DFT results

am-SiO2 with a surface OH concentration of 4.1 per nm², O atom (in C6H15O3Si; bonded to C and Si; one of 2 alike) of the adsorbed product of the step O-H* + Si(OEt)4 → O-Si(OEt)3* + EtOH, coverage 0.69 × 10¹⁴ cm⁻² / r2SCAN ΔSCF on r2SCAN+rVV10 geometries (remark: its lab check passed, but had no case like this; one small patch, and a learned potential made the glass; the surface is metastable, as it has a lower form; the product may have lower forms) / O 1s XPS binding energy referred to the vacuum level of the surface before adsorption and calibrated to a single measured peak 537.75 eV / O 1s CLS relative to the substrate component -0.45 eV / initial-state term of ΔE_B(O 1s) relative to the substrate line -0.57 eV / O 1s final-state shift vs. the substrate line 0.12 eV